DFT results

crystal  case  method  maximum magnitude of the restoring force acting on the outgoing SiH [eV/Å]  increase in SiH height at maximum force F_max [angstrom]  polar emission angle of SiH on clearing the surface [deg]  lateral kinetic energy of SiH as it clears the surface [eV]  kinetic energy of the SiH group about its centre of mass as it comes free [eV]  kinetic energy of the substrate when the SiH group clears the surface [eV]
hydrogen-modified silicon (100) (starting surface: clean, p(2×2) asymmetric dimers, amount added: 3.4 atoms/nm²)  recoil ejection of SiH from the surface, individual trajectory after a 9.649 eV surface-normal kick toward the vacuum on SiH as a whole, linked to the slab by 3 Si–Si bonds, its Si located 1.39 Å below the uppermost atom, 1.18 nm² cell at 0 K  r2SCAN molecular dynamics  4.69  1.14  44  0.60  0.29  0.66